MnS4Y2 (Fd-3m, no. 227) was studied in PET-OMat-S (machine-learned potential), where its longitudinal wave velocity of the polycrystalline aggregate equals 5.252 km s⁻¹, its transverse acoustic velocity v_T in polycrystalline form equals 2.629 km s⁻¹ and its Debye temperature derived from elastic moduli equals 303.0 K.